Relaxed structures from a DFT study of the reaction Sn* + TaF5(g) → [1 Ta in Sn's place, with 1 F adsorbed]* + SnF4(g) at a top Sn atom (originally bonded to 5 O) on bare rutile SnO2(110)

They can include metastable forms and reference structures, such as a clean host or a free molecule. Learned potentials proposed many of the starting structures, and made any amorphous part.

A slab (FO96Sn47Ta), relaxed in r2SCAN+rVV10 with the first 72 atoms held:
145
Lattice="11.7086 0 0 4.0184 10.9974 0 0 0 32.5" pbc="T T F"
O 7.163 0.916 6
O 9.784 2.749 6
O 12.405 4.582 6
O 3.318 6.415 6
O 5.939 8.248 6
O 8.56 10.081 6
Sn 5.852 0 7.164
Sn 8.473 1.833 7.164
Sn 11.095 3.666 7.164
Sn 13.716 5.498 7.164
Sn 4.628 7.331 7.164
Sn 7.25 9.164 7.164
O 9.682 0.104 7.285
O 4.644 1.728 7.286
O 12.303 1.937 7.285
O 7.265 3.561 7.286
O 3.216 3.77 7.285
O 9.886 5.394 7.286
O 5.837 5.603 7.285
O 12.507 7.226 7.286
O 8.458 7.436 7.285
O 3.42 9.059 7.286
O 11.079 9.269 7.285
O 6.041 10.892 7.286
Sn 11.706 0 7.57
Sn 2.619 1.833 7.57
Sn 5.24 3.666 7.57
Sn 7.861 5.498 7.57
Sn 10.482 7.331 7.57
Sn 13.104 9.164 7.57
O 7.163 0.916 8.616
O 9.784 2.749 8.616
O 12.405 4.582 8.616
O 3.318 6.415 8.616
O 5.939 8.248 8.616
O 8.56 10.08 8.616
O 11.706 0 9.556
O 2.619 1.833 9.556
O 5.24 3.666 9.556
O 7.861 5.499 9.556
O 10.482 7.332 9.556
O 13.103 9.165 9.556
Sn 7.163 0.916 10.634
Sn 9.784 2.749 10.634
Sn 12.405 4.582 10.634
Sn 3.317 6.415 10.634
Sn 5.939 8.248 10.634
Sn 8.56 10.081 10.634
O 9.226 0.756 10.745
O 5.099 1.077 10.744
O 11.847 2.589 10.745
O 7.72 2.91 10.744
O 2.76 4.421 10.745
O 10.341 4.743 10.744
O 5.381 6.254 10.745
O 12.962 6.576 10.744
O 8.002 8.087 10.745
O 3.875 8.409 10.744
O 10.623 9.92 10.745
O 6.496 10.242 10.744
Sn 1.308 0.916 10.898
Sn 3.929 2.749 10.898
Sn 6.551 4.582 10.898
Sn 9.172 6.415 10.898
Sn 11.793 8.248 10.898
Sn 14.414 10.081 10.898
O 11.706 0 12.166
O 2.619 1.833 12.166
O 5.24 3.666 12.166
O 7.861 5.498 12.166
O 10.482 7.331 12.166
O 13.104 9.164 12.166
O 7.16 0.916 12.712
O 9.801 2.762 12.722
O 12.405 4.583 12.746
O 3.3 6.403 12.722
O 5.94 8.25 12.712
O 8.559 10.081 12.718
Sn 5.853 0 13.985
Sn 8.476 1.835 13.964
Sn 11.107 3.675 14.03
Sn 13.703 5.49 14.03
Sn 4.626 7.33 13.964
Sn 7.248 9.164 13.985
O 9.643 0.162 14.131
O 4.687 1.673 14.129
O 7.305 3.505 14.133
O 5.796 5.66 14.131
O 8.414 7.492 14.128
O 3.458 9.003 14.133
O 11.042 9.329 14.128
O 6.078 10.833 14.13
Sn 11.705 0 14.245
Sn 2.623 1.826 14.246
O 12.269 1.997 14.158
Sn 5.24 3.667 14.246
O 3.171 3.823 14.158
O 9.929 5.341 14.158
Sn 7.86 5.498 14.245
O 12.541 7.168 14.158
Sn 10.478 7.338 14.245
Sn 13.105 9.165 14.245
O 7.165 0.918 15.322
O 9.77 2.738 15.314
O 3.333 6.425 15.314
O 5.936 8.246 15.322
O 8.56 10.081 15.328
O 12.402 4.586 15.45
O 2.648 1.79 16.256
O 5.254 3.658 16.26
O 7.846 5.51 16.259
O 10.455 7.371 16.255
O 13.098 9.183 16.26
O 4.019 10.982 16.26
Sn 7.158 0.914 17.306
Sn 9.775 2.734 17.285
Sn 3.334 6.418 17.285
Sn 5.943 8.25 17.306
Sn 8.557 10.084 17.312
O 11.816 2.66 17.468
O 2.705 4.476 17.469
Ta 12.396 4.595 17.491
O 10.389 4.684 17.464
O 13.002 6.51 17.465
O 9.184 0.806 17.597
O 5.138 1.023 17.604
O 7.758 2.851 17.595
O 5.349 6.311 17.596
O 7.964 8.146 17.607
O 3.917 8.353 17.594
O 10.582 9.976 17.608
O 6.534 10.186 17.604
Sn 1.306 0.919 17.698
Sn 3.928 2.753 17.698
Sn 6.553 4.58 17.716
Sn 9.169 6.415 17.696
Sn 11.795 8.251 17.696
Sn 14.416 10.079 17.716
O 11.697 0.024 18.87
O 2.592 1.872 18.857
O 5.221 3.683 18.87
O 7.882 5.482 18.871
O 10.521 7.277 18.853
O 13.112 9.14 18.871
F 12.402 4.588 19.355

A slab (FO96Sn47Ta), relaxed in r2SCAN+rVV10 with the first 72 atoms held:
145
Lattice="11.7086 0 0 4.0184 10.9974 0 0 0 32.5" pbc="T T F"
O 7.163 0.916 6
O 9.784 2.749 6
O 12.405 4.582 6
O 3.318 6.415 6
O 5.939 8.248 6
O 8.56 10.081 6
Sn 5.852 0 7.164
Sn 8.473 1.833 7.164
Sn 11.095 3.666 7.164
Sn 13.716 5.498 7.164
Sn 4.628 7.331 7.164
Sn 7.25 9.164 7.164
O 9.682 0.104 7.285
O 4.644 1.728 7.286
O 12.303 1.937 7.285
O 7.265 3.561 7.286
O 3.216 3.77 7.285
O 9.886 5.394 7.286
O 5.837 5.603 7.285
O 12.507 7.226 7.286
O 8.458 7.436 7.285
O 3.42 9.059 7.286
O 11.079 9.269 7.285
O 6.041 10.892 7.286
Sn 11.706 0 7.57
Sn 2.619 1.833 7.57
Sn 5.24 3.666 7.57
Sn 7.861 5.498 7.57
Sn 10.482 7.331 7.57
Sn 13.104 9.164 7.57
O 7.163 0.916 8.616
O 9.784 2.749 8.616
O 12.405 4.582 8.616
O 3.318 6.415 8.616
O 5.939 8.248 8.616
O 8.56 10.08 8.616
O 11.706 0 9.556
O 2.619 1.833 9.556
O 5.24 3.666 9.556
O 7.861 5.499 9.556
O 10.482 7.332 9.556
O 13.103 9.165 9.556
Sn 7.163 0.916 10.634
Sn 9.784 2.749 10.634
Sn 12.405 4.582 10.634
Sn 3.317 6.415 10.634
Sn 5.939 8.248 10.634
Sn 8.56 10.081 10.634
O 9.226 0.756 10.745
O 5.099 1.077 10.744
O 11.847 2.589 10.745
O 7.72 2.91 10.744
O 2.76 4.421 10.745
O 10.341 4.743 10.744
O 5.381 6.254 10.745
O 12.962 6.576 10.744
O 8.002 8.087 10.745
O 3.875 8.409 10.744
O 10.623 9.92 10.745
O 6.496 10.242 10.744
Sn 1.308 0.916 10.898
Sn 3.929 2.749 10.898
Sn 6.551 4.582 10.898
Sn 9.172 6.415 10.898
Sn 11.793 8.248 10.898
Sn 14.414 10.081 10.898
O 11.706 0 12.166
O 2.619 1.833 12.166
O 5.24 3.666 12.166
O 7.861 5.498 12.166
O 10.482 7.331 12.166
O 13.104 9.164 12.166
O 7.153 0.922 12.711
O 9.803 2.79 12.729
O 3.273 6.411 12.729
O 5.937 8.258 12.711
O 8.555 10.087 12.721
O 12.396 4.595 12.772
Sn 5.85 0.007 13.988
Sn 8.477 1.837 13.954
Sn 4.622 7.329 13.954
Sn 7.243 9.169 13.988
O 9.644 0.161 14.096
O 4.686 1.678 14.144
O 7.296 3.5 14.149
Sn 11.111 3.692 14.084
Sn 13.685 5.492 14.084
O 5.797 5.658 14.096
O 8.407 7.494 14.11
O 3.466 9.009 14.149
O 11.042 9.337 14.11
O 6.074 10.836 14.144
O 12.273 2.006 14.164
O 3.161 3.822 14.164
O 9.913 5.357 14.188
Sn 7.848 5.497 14.222
O 12.532 7.188 14.188
Sn 10.466 7.355 14.22
Sn 13.11 9.176 14.222
Sn 11.701 0.013 14.251
Sn 2.619 1.832 14.256
Sn 5.229 3.675 14.252
O 7.179 0.886 15.328
O 9.778 2.677 15.307
O 3.388 6.395 15.307
O 5.962 8.221 15.328
O 8.569 10.068 15.334
O 12.349 4.662 15.513
O 7.794 5.525 16.231
O 10.387 7.468 16.235
O 13.101 9.237 16.231
O 11.677 0.033 16.273
O 2.652 1.785 16.269
O 5.218 3.705 16.273
Sn 7.166 0.864 17.316
Sn 9.837 2.597 17.279
O 10.256 4.566 17.342
Sn 3.442 6.312 17.279
O 13.158 6.595 17.341
Sn 5.987 8.227 17.316
Sn 8.545 10.102 17.318
O 9.175 0.718 17.642
O 5.159 1.021 17.584
O 11.833 2.731 17.559
O 7.789 2.795 17.573
O 2.632 4.484 17.559
Ta 12.192 4.887 17.634
O 5.434 6.289 17.642
Sn 9.157 6.337 17.576
Sn 11.871 8.234 17.576
O 3.959 8.305 17.574
O 6.528 10.166 17.584
Sn 1.29 0.975 17.715
Sn 3.881 2.787 17.715
Sn 6.587 4.518 17.729
O 8.038 8.134 17.7
O 10.568 9.902 17.7
Sn 14.462 10.024 17.729
O 11.013 6.573 18.472
O 11.71 0.012 18.879
O 2.667 1.764 18.888
O 5.227 3.666 18.879
O 7.936 5.46 18.852
O 13.115 9.081 18.852
F 12.442 4.53 19.432
